Compound & Symmetry & Case & Functional & Remark & Result & experimental value \\
\hline
CaAlGaPo₄ & I222 & - & HSE06 & - & calculated lowest direct bandgap 1.073 eV & - \\
AuSiAs & R3m & -1.5% axial strain in the [112̄0] direction & r2SCAN & - & calculated lowest direct bandgap 1.498 eV & - \\
double perovskite Ba₂LuSbO₆ & - & - & DSH & - & calculated lowest direct bandgap 6.767 eV & - \\
wurtzite InSb & - & under +5.4% shear between [11̄00] and [0001] & M06-2X & doubtful & calculated lowest direct bandgap 2.661 eV & unstrained InSb (sphalerite, F-43m): band gap 0.18 eV (at Γ) \\
HfSi₅C₆ & R3 & - & GW (G0W0 from PBE) & - & calculated lowest direct bandgap 2.850 eV & - \\
PbZn3Te4 & R3m & - & WC & - & calculated lowest direct bandgap 1.098 eV & - \\
ordered Hg₀.₄Zn₀.₆S & R3m & -1% axial strain in the [112̄0] direction & PBE0 & - & calculated lowest direct bandgap 2.213 eV; strain energy Es 0.471 meV atom⁻¹; tension-positive uniaxial stress -0.682 GPa & - \\
In₂Al₅As₄P₃ & R3m & - & LDA & - & calculated lowest direct bandgap 0.988 eV & - \\
Sr₆Se₃TeS₂ & C2/m & at the lattice parameters of Ba₆Se₃TeS₂ & HSE06 & - & calculated lowest direct bandgap 3.121 eV & - \\
GaMoO₄F & P4/nmm & - & r2SCAN & - & calculated lowest direct bandgap 3.531 eV & - \\
NaBi₂TaO₆ & R3 & (101̄0) plane strained biaxially by +3% & HSE06 & - & calculated lowest direct bandgap 4.288 eV & - \\
LaYV₂O₈ & I4̄ & (100) plane strained biaxially by -1% & HISS & - & calculated lowest direct bandgap 5.218 eV & - \\
Hf₂SnSSe₅ & Cm & +3% axial strain in the [010] direction & HSE06+D3(BJ) & - & calculated lowest direct bandgap 0.803 eV; strain energy Es 7.001 meV atom⁻¹; tension-positive uniaxial stress 3.086 GPa & - \\
InAl3PSb3 & R3m & - & r2SCAN & - & calculated lowest direct bandgap 1.159 eV & - \\
Ga₃Al₃TeSe₂S₃ & P31m & (0001) plane strained biaxially by +1% & r²SCAN+D3(BJ) & - & calculated lowest direct bandgap 1.891 eV & - \\
ScZnAlO₄ & R3m & -3.6% axial strain in the [0001] direction & TASK & - & calculated lowest direct bandgap 5.113 eV & - \\